DFT results

Task: estimate the r²SCAN shifted to the HSE06 gap result for Na3BN2 in P21/c, monoclinic.
Answer: absorption threshold for vertical transitions at α = 1 μm⁻¹ 3.85 eV, calculated optical absorption onset relative to E_g 0.96 eV, absorption threshold for vertical transitions at α = 10 μm⁻¹ 5.18 eV, α_direct at λ = 589 nm 0.00 per μm and maximum theoretical PV efficiency for a 0.5-micrometer-thick absorber (direct absorption only) 0.7 %

Q: What does r²SCAN shifted to the HSE06 gap give for ameghinite (NaB3O3(OH)4)?
A: The absorption threshold for vertical transitions at α = 1 μm⁻¹ is 8.16 eV, the calculated optical absorption onset relative to E_g is 0.77 eV, the absorption threshold for vertical transitions at α = 10 μm⁻¹ is 9.20 eV, the α_direct at λ = 589 nm is 0.00 per μm and the maximum theoretical PV efficiency for a 0.5-micrometer-thick absorber (direct absorption only) is 0.0 %.

Q: What does r²SCAN+rVV10 shifted to the HSE06 gap give for C8H20NiO8 in P-1, triclinic?
A: The absorption threshold for vertical transitions at α = 1 μm⁻¹ is 6.29 eV, the calculated optical absorption onset relative to E_g is 0.19 eV, the absorption threshold for vertical transitions at α = 10 μm⁻¹ is 7.42 eV, the α_direct at λ = 589 nm is 0.00 per μm and the maximum theoretical PV efficiency for a 0.5-micrometer-thick absorber (direct absorption only) is 0.0 %.

Task: estimate the r²SCAN shifted to the HSE06 gap result for CaTiSb(PO4)3 in R3c, rhombohedral.
Answer: absorption threshold for vertical transitions at α = 1 μm⁻¹ 3.69 eV, calculated optical absorption onset relative to E_g 0.04 eV, absorption threshold for vertical transitions at α = 10 μm⁻¹ 4.44 eV, α_direct at λ = 589 nm 0.00 per μm and maximum theoretical PV efficiency for a 0.5-micrometer-thick absorber (direct absorption only) 0.5 %

Q: What does r²SCAN shifted to the HSE06 gap give for K5NaH6 in C2/m, monoclinic?
A: The absorption threshold for vertical transitions at α = 1 μm⁻¹ is 4.43 eV, the calculated optical absorption onset relative to E_g is 0.13 eV, the absorption threshold for vertical transitions at α = 10 μm⁻¹ is 4.59 eV, the α_direct at λ = 589 nm is 0.00 per μm and the maximum theoretical PV efficiency for a 0.5-micrometer-thick absorber (direct absorption only) is 0.0 %.

Task: estimate the r²SCAN+U shifted to the HSE06 gap result for RbFe(SeO3)(SeO4) in R-3m, rhombohedral.
Answer: absorption threshold for vertical transitions at α = 1 μm⁻¹ 3.78 eV, calculated optical absorption onset relative to E_g 0.11 eV, absorption threshold for vertical transitions at α = 10 μm⁻¹ 4.00 eV, α_direct at λ = 589 nm 0.00 per μm and maximum theoretical PV efficiency for a 0.5-micrometer-thick absorber (direct absorption only) 0.4 %

Q: What does r²SCAN shifted to the HSE06 gap give for RbBi3O4I2 in Amm2?
A: The absorption threshold for vertical transitions at α = 1 μm⁻¹ is 3.03 eV, the calculated optical absorption onset relative to E_g is 0.44 eV, the absorption threshold for vertical transitions at α = 10 μm⁻¹ is 3.62 eV, the α_direct at λ = 589 nm is 0.00 per μm and the maximum theoretical PV efficiency for a 0.5-micrometer-thick absorber (direct absorption only) is 3.5 %.

Task: estimate the r²SCAN+rVV10 shifted to the HSE06 gap result for SiSe2 (silicon diselenide) in P21/c, monoclinic.
Answer: absorption threshold for vertical transitions at α = 1 μm⁻¹ 3.49 eV, calculated optical absorption onset relative to E_g 0.24 eV, absorption threshold for vertical transitions at α = 10 μm⁻¹ 3.98 eV, α_direct at λ = 589 nm 0.00 per μm and maximum theoretical PV efficiency for a 0.5-micrometer-thick absorber (direct absorption only) 1.5 %

Q: What does r²SCAN shifted to the HSE06 gap give for Na2(SH)(SeH) in Pmc21, orthorhombic?
A: The absorption threshold for vertical transitions at α = 1 μm⁻¹ is 4.03 eV, the calculated optical absorption onset relative to E_g is 0.23 eV, the absorption threshold for vertical transitions at α = 10 μm⁻¹ is 5.58 eV, the α_direct at λ = 589 nm is 0.00 per μm and the maximum theoretical PV efficiency for a 0.5-micrometer-thick absorber (direct absorption only) is 0.0 %.

Q: What does r²SCAN+rVV10 shifted to the HSE06 gap give for Ba2P2Se6 (barium hexaselenohypodiphosphate) in P21/c, monoclinic?
A: The absorption threshold for vertical transitions at α = 1 μm⁻¹ is 3.31 eV, the calculated optical absorption onset relative to E_g is 0.18 eV, the absorption threshold for vertical transitions at α = 10 μm⁻¹ is 3.44 eV, the α_direct at λ = 589 nm is 0.00 per μm and the maximum theoretical PV efficiency for a 0.5-micrometer-thick absorber (direct absorption only) is 2.2 %.

Task: estimate the r²SCAN shifted to the HSE06 gap result for LiMg2ReN4 in Pmn21.
Answer: absorption threshold for vertical transitions at α = 1 μm⁻¹ 4.02 eV, calculated optical absorption onset relative to E_g 0.06 eV, absorption threshold for vertical transitions at α = 10 μm⁻¹ 4.07 eV, α_direct at λ = 589 nm 0.00 per μm and maximum theoretical PV efficiency for a 0.5-micrometer-thick absorber (direct absorption only) 0.0 %

Q: What does r²SCAN shifted to the HSE06 gap give for Ba3V2O8 (barium orthovanadate) in R-3m, rhombohedral?
A: The absorption threshold for vertical transitions at α = 1 μm⁻¹ is 5.55 eV, the calculated optical absorption onset relative to E_g is 0.17 eV, the absorption threshold for vertical transitions at α = 10 μm⁻¹ is 5.59 eV, the α_direct at λ = 589 nm is 0.00 per μm and the maximum theoretical PV efficiency for a 0.5-micrometer-thick absorber (direct absorption only) is 0.0 %.